rhombohedral InSe (0001)/orthorhombic Sr<sub>2</sub>Ge (100) by r2SCAN+rVV10 with HSE06 band edges -> valence-band offset (InSe minus Sr<sub>2</sub>Ge) -1.36 eV, conduction-band offset (InSe minus Sr<sub>2</sub>Ge) -1.01 eV
Cu(111) on Si2N2O(010) (sinoite structure) by r2SCAN+rVV10 -> separation between the metal and substrate slabs 1.77 Å
tetragonal Hf<sub>3</sub>Te<sub>2</sub> (001)/rhombohedral ZnGeO<sub>3</sub> (0001) interface by r2SCAN+rVV10 with HSE06 band edges (remark: this method failed a lab check: a barrier's change between two metals on one substrate) -> Schottky barrier Φ<sub>n</sub> 1.40 eV, Schottky barrier Φ<sub>p</sub> 3.06 eV
P42/mnm IrO2(100) on Pnma CaTiO3(001) by r2SCAN+rVV10 (remark: this method failed a lab check: work of separation) -> interface separation energy 2.45 J/m2
tetragonal TaO<sub>2</sub> (100)/trigonal HfS<sub>2</sub> (0001) stack by r2SCAN+rVV10 -> d<sub>min</sub> (film–substrate) 2.92 Å, interface dipole -0.35 eV
fcc Cu (110)/tetragonal CuInSe<sub>2</sub> (110) interface by r2SCAN+rVV10 with HSE06 band edges (remark: this method failed a lab check: a barrier's change between two metals on one substrate) -> Schottky barrier Φ<sub>n</sub> -0.07 eV, Schottky barrier Φ<sub>p</sub> 0.82 eV
tetragonal ZnSiAs<sub>2</sub> (110)/tetragonal ZnGeAs<sub>2</sub> (110) stack by r2SCAN+rVV10 -> interface separation work (W<sub>sep</sub>) 1.76 J/m2, closest approach of atoms across the junction 2.37 Å, interface dipole 0.01 eV
Y<sub>0.6</sub>B<sub>0.4</sub>O<sub>0.91</sub>N<sub>0.39</sub>/GaN by DFT-r2SCAN (remark: a learned potential made the glass) -> dielectric layer mass density 4.136 g/cm^3, electronic contribution to the insulator's dielectric constant 3.778